Simulation summary

formula  space group  case  theory  remark  result  measured
Si(111) surface with each topmost Si atom bonded to one H atom  -  etch step (*Si)GeHCl2 + HF(g) → *SiH + GeHCl2F(g) (HF breaking the last Ge-Si back bond), 1.15 nm² cell  RPBE//r2SCAN+rVV10  not checked against measurements  adsorption energy E_ads before reaction (negative = exothermic) -0.08 eV; E(separated products) − E(separated reactants) -0.37 eV; energy of the adsorbed products relative to the separated reactants -0.22 eV; desorption energy E_des of the volatile product -0.16 eV  -
Al2O3 on (0001)-oriented Al0.25Ga0.75N  -  O atom (bonded to 3 Ga at 1.92 to 2.23 Å and 1 Al at 1.94 Å; 0.1 Å from the defect's centre; 1.4 Å into the Al0.25Ga0.75N from the interface at the Ga face (0001) of Al0.25Ga0.75N) at an N vacancy (charge +3; 1.5 Å into the Al0.25Ga0.75N from the interface at the Ga face (0001) of Al0.25Ga0.75N) in a stack  r2SCAN ΔSCF on HSE06 geometries  atoms' shifts narrowly missed their lab check; one small model of the interface; the glass has partly ordered; includes a wider rearrangement of the stack; atoms move off their sites; includes this model's interface dipole; not converged with the cell's size  core-level shift (CLS) of O 1s from its mean binding energy inside the pristine (defect-free) amorphous Al2O3 1.94 eV  -
polar orthorhombic (Pca21) ZrO2 with Sr on 3.12% of the cation sites and compensating vacancies on 1.56% of the O sites  -  (001) film at 0% biaxial strain, one quasi-random Zr31SrO63 cell  LDA  not checked against measurements  a-axis lattice constant 5.222 Å; lattice constant b 5.021 Å; unit-cell parameter c 5.054 Å  -
4H-SiC  -  zinc at the silicon position, 4H polytype, hexagonal (h) Si site, neutral, 2 unpaired electrons, averaged over directions  HSE06 (partly with r2SCAN force constants) + T-matrix and Boltzmann transport  the same calculation in r2SCAN missed its lab check; leaves out scattering by the defect's spin or reorientation; rough, as it's largely extrapolated to long waves; rough, as its electronic state depends on the k-points  lattice thermal conductivity at 300 K for a defect concentration of 1 × 10²¹ cm⁻³ 63.8 W/(m·K)  -
polar orthorhombic (Pca21) HfO2 with Ca on 9.38% of the cation sites and compensating vacancies on 4.69% of the O sites  -  stress-free, one quasi-random Hf29Ca3O61 cell  HSE06  not checked against measurements; the polar phase is strongly distorted; a more distorted form of the stress-free polar phase is lower  a-axis lattice constant 5.211 Å; lattice constant b 5.076 Å; unit-cell parameter c 5.114 Å  -
an isolated pair of neutral Ti and Y atoms  -  lowest electronic state found, spin-unrestricted  scalar-relativistic r2SCAN  spin-contaminated, so the true ground state's may differ  N↑ − N↓ at 2.2 Å separation 5  -
unsupported 16-cation-layer (110) slab cleaved from ferroelectric o-ZrO2 (Pca21)  -  polar axis c, bare  one-shot HSE06 on r2SCAN+rVV10 orbitals and geometries  not checked against measurements; the k-mesh can miss a band edge  average ionization potential of the two surfaces 6.56 eV; mean of the top- and bottom-surface EAs 1.40 eV; calculated electronic band gap (counting any surface states) 5.2 eV  -
wurtzite GaN  P63mc  Au on Ga's site, net spin 3 μB at charge +1 and 2 μB at charge 0  r2SCAN  such barriers missed their lab check, and real ones can be far lower  E_b (Marcus), electron capture, q = +1 1.44 eV; Marcus barrier for hole capture in charge state 0 0.00 eV  -
β-Ga2O3  C2/m  nitrogen at the oxygen position adjacent to a gallium monovacancy, charge +3, spin 1/2, on the Ga site with 4 O at a mean 1.84 Å and the O site with 3 Ga at a mean 1.91 Å, about Cs symmetry, nucleus: Ga with 4 O at 1.83 to 1.86 Å, 5.49 Å from the atom with the most spin  HSE06  the isotropic part lacks core polarization  isotropic hf interaction constant a of ⁶⁹Ga 8.22 MHz; Ga-69 dipolar hyperfine constant A_dip (A∥ = A_iso + 2A_dip) 0.47 MHz  -
Mo adatom on pseudomorphic 2 ML Ag/Ru(0001)  -  -  r2SCAN+rVV10  this method missed its lab check on metal adatoms; a lower site may have been missed; the adatom is metastable, as it's lower once it enters or rearranges the surface; the added element's arrangement is assumed  E_ads (vs. isolated atom, negative = bound) -2.034 eV  -
gaseous MoCl5(AsH3)  -  -  ωB97M-V//PBE0-D3(BJ)  -  ground-state 2S+1 2  -
Ti2CN  I41/amd  H trapped at a vacancy of Ti, H next to 1 C  RPBE on rescaled r2SCAN geometries  not checked against measurements  interstitial H–vacancy binding energy without zero-point correction (positive = attractive) 1.80 eV; zero-point-corrected vacancy binding energy E_bind of interstitial H (ZPE from r2SCAN, positive when binding is favorable) 1.87 eV  -
hexagonal CdSe  -  indium at the cadmium position, in the growth that favours it most, with chemical potentials relative to the elements of 0 eV for In and -0.14 eV for Cd  r2SCAN+rVV10 with HSE06 band edges + a hydrogenic model with r2SCAN's band mass  not checked against measurements  ΔE_f(q = 0) with the Fermi energy at the VBM 0.32 eV  -
gaseous VF5  -  name: vanadium pentafluoride  binary-encounter-Bethe (BEB) theory on Hartree-Fock orbitals with an ωB97M-V threshold  not checked against measurements; its ionization threshold is unsure; Hartree-Fock's electronic state may differ from DFT's  maximum total electron ionization cross section σ_max 7.46 Å²; electron energy at which the ionization cross section peaks 128 eV  -
missing silicon atom near the interface of pseudomorphic Si0.75Ge0.25 on Si(001)  -  3.4 Å into the Si from interface 1, at a site bonded to 4 Si  HSE06  one site in one model; this method missed its lab check  isotropic HFCC (29Si) of the atom with the largest spin population, charge state -1 -358.8 MHz  -
amorphous In-Ga-Zn-O (In:Ga:Zn = 2:3:1)  -  In atom (bonded to 5 O; to 6 O without the defect; 2.38 Å from the defect) at an O vacancy (charge +2; the missing O was bonded to 2 In, 1 Ga and 1 Zn; nearest metals Ga at 1.7 Å, Zn at 2.1 Å, In at 2.4 Å, In at 2.5 Å and In at 3.5 Å)  r2SCAN  not checked against measurements; a learned potential made the glass; includes a lasting rearrangement of the glass; without the cell's charged background, about 0.2 eV higher per unit of positive charge; with the core hole its sign may differ  In 1s binding energy shift in the initial-state approximation, relative to the In mean in the pristine film 0.15 eV; initial-state In 1s core-level binding energy shift relative to the same atom in the defect-free structure 0.26 eV  -
gaseous CoCl2(PH3)  -  name: dichloro(phosphine)cobalt  CCSD(T)//ωB97X-D3(BJ)  not checked against measurements; a ground state's spin is unsure  IE_ad 9.14 eV  -
hydroxylated wurtzite ZnO(0001), with 5.6 bridging OH per nm²  -  surface O atom (bonded to H and Zn; accepting an H bond from O; 0.6 Å above the adsorbate-free surface's top heavy atom) beside the adsorbed product of the step O-H* + HfCl4 → O-HfCl3* + HCl, coverage 0.92 per nm²  r2SCAN on r2SCAN+rVV10 geometries  the slab has an unscreened polarization field; the product may have lower forms  ground-state q_Bader(O) -1.26 e; atoms-in-molecules (AIM) charge on O with the core vacancy present and its charge counted -0.77 e  -
NbO  Pm-3m  -  r2SCAN+rVV10//rev-vdW-DF2  not checked against measurements; has imaginary modes  enthalpy of formation -2.3 eV per atom  formation enthalpy = -419.7 kJ/mol (298 K)
SrGe2  P-3m1  r2SCAN structure  HSE06  -  average Fermi velocity 6.10 ×10⁵ m/s  -
C + Pt system (two neutral atoms in free space)  -  lowest electronic state found, relative to the separate atoms  scalar-relativistic r2SCAN  not checked against measurements; lacks spin-orbit coupling, which matters here  interaction energy at a separation of 1.4 Å -3.786 eV; interaction energy at a separation of 1.5 Å -5.758 eV  -
WSi2  I4/mmm  random distribution of silicon vacancies, 12.2 per 100 lattice sites, or 18% of the Si sites  PBEsol  a cell changed shape, which a film might not allow  density of states at the Fermi level 0.46 states/(eV atom)  -
amorphous In-Ga-Zn-O (In:Ga:Zn = 1:3:2)  -  Zn atom (neighbours O at 1.91, 2.00 and 2.04 Å; nearest metal In at 3.05 Å; 1.99 Å from the defect) at an O vacancy (charge +1; the missing O was bonded to 1 In and 2 Zn; nearest metals In at 2.0 Å, Zn at 2.0 Å, Zn at 2.5 Å, In at 3.4 Å and In at 3.4 Å)  LAK on r2SCAN geometries  a learned potential made the glass; this form is never the stable one in HSE06  s-projected atomic spin population (PAW sphere) 0.030 electrons; p-orbital spin population in the atom's PAW sphere 0.030 electrons; d contribution to the atomic spin moment inside the PAW sphere 0.008 electrons  -
amorphous Ga-Zn oxide (Ga:Zn = 2:1)  -  O atom (bonded to 2 Ga and 1 Zn; 3.89 Å from the defect) at an O vacancy holding one H (charge -1; as H on metal; the missing O was bonded to 3 Ga; nearest metals Ga at 1.4 Å, Ga at 1.6 Å, Ga at 2.2 Å, Ga at 3.4 Å and Zn at 3.4 Å)  LAK on r2SCAN geometries  such values missed their lab check; a learned potential made the glass; metals trap two of the electrons, and in HSE06 such forms are almost never as stable as charge +1  ¹⁷O quadrupole coupling constant (C_Q) 5.61 MHz  -
one yttrium atom on an unsupported, defect-free monolayer of InSe  -  at the transition state for passing through  r2SCAN+rVV10  -  atom–sheet distance, measured from the sheet's mid-plane 0.00 Å; Bader charge on the Y atom 1.80 e; Hirshfeld-partitioned spin magnetization on Y 0.05 μ_B; net magnetic moment (spin) 1 μ_B; minimum Y–Se distance 2.91 Å; minimum Y–In distance 3.07 Å  -
CH2C(O)CHCO* on Rh(111)  -  -  RPBE//rev-vdW-DF2  the same calculation in rev-vdW-DF2 missed its lab check  formation energy taking CH4(g), H2O(g) and H2(g) as reference states 6.41 eV  -
O at the coincidence interface of Mo(110) with Al-terminated α-Al2O3(0001)  -  one solute atom per 0.77 nm², matched at 11:4 surface cells, rotated by 7.1°, Al2O3 strained by 2.4% and -3.9%  PBEsol  the same calculation in r2SCAN missed its lab check; an idealized interface, with no sites tried inside the Al2O3; the cell's two interfaces act on each other across the thin layer  Rice-Wang change in work of separation per solute atom, solute on the Mo fracture surface (negative if embrittling) 0.11 eV  -
iron-doped Hf0.5Zr0.5O2 in the polar Pca2_1 phase, Fe on 6.25% of cation sites with compensating V_O on 1.56% of O sites  -  stress-free, one quasi-random Hf15Zr15Fe2O63 cell, uniform polarization reversal with the polar and spacer layers swapping roles  LDA  not checked against measurements  relative energy of the reversed state (initial state = 0, dopants not redistributed) 13.8 meV per formula unit; P_s = ΔP/2 along the c axis 52.1 μC/cm²  -
reaction 2 Al(CH3CH(CH2)CH3)3(g) + Ni(acac)2(g) → Ni(s) + 2 Al(CH3CH(CH2)CH3)2(acac)(g) + 2 CH3C(CH2)CH3(g) + H2(g)  -  acac: acetylacetonate  RPBE//rev-vdW-DF2  this method missed its lab check, putting depositions too far uphill  E_elec(products) − E_elec(reactants) -2.96 eV; Gibbs reaction energy at 200 °C, all gases at 1 bar each -4.53 eV; Gibbs reaction energy at 300 °C, all gases at 1 bar each -4.80 eV; Gibbs reaction energy at 400 °C, all gases at 1 bar each -5.08 eV  -
hexagonal Laves phase ReBe2  -  (0001) top surface, current in that plane and perpendicular to [11-20], single crystal with fully diffuse surfaces  r2SCAN + a Boltzmann size-effect model  not checked against measurements; its bulk resistivity comes from a calculation that missed its lab check  electrical resistivity as a 5 nm thin film at 295 K 25.7 micro-ohm cm; electrical resistivity as a 10 nm thin film at 295 K 21.6 micro-ohm cm; electrical resistivity as a 20 nm thin film at 295 K 19.4 micro-ohm cm  -
Ge dangling bond with mixed back-bonding (two Si, one Ge) near SiO2-covered relaxed Si0.25Ge0.75(001)  -  1.4 Å into the Si0.25Ge0.75 from interface 1, total charge 0, reaction: Ge• + H2O → Ge-OH + H  HSE06 + transition-state theory with a kT/h prefactor  one path at one site in one model; the released atom ends up bonded, not free; not checked against measurements  base-10 logarithm of the zero-point-corrected forward rate in s⁻¹ at 125 °C -3.5; base-10 logarithm of the zero-point-corrected forward rate in s⁻¹ at 400 °C 3.4; log10 of the backward rate constant in s⁻¹, including ZPE correction, at 125 °C 2.1; log10 of the backward rate constant in s⁻¹, including ZPE correction, at 400 °C 6.8  -
reduced-density amorphous InGaZnO4 (ρ = 5.53 g cm⁻³)  -  In atom (with a share of the trapped electrons; neighbours O at 2.10, 2.15, 2.18, 2.47 and 2.50 Å; nearest metal Zn at 2.94 Å; 4.96 Å from the defect) at interstitial H (charge -1; as a hydroxyl; nearest metals Zn at 2.5 Å, Ga at 2.6 Å, In at 2.7 Å, Zn at 2.8 Å and Ga at 3.0 Å)  HSE06 on r2SCAN geometries  such values missed their lab check, which had only other elements; a learned potential made the glass; the structure isn't a minimum in HSE06; metals trap two of the electrons, and in HSE06 such forms are almost never as stable as charge +1; includes a lasting rearrangement of the glass  nuclear quadrupole interaction constant C_Q(¹¹⁵In) -181 MHz; quadrupole asymmetry parameter η 0.89  -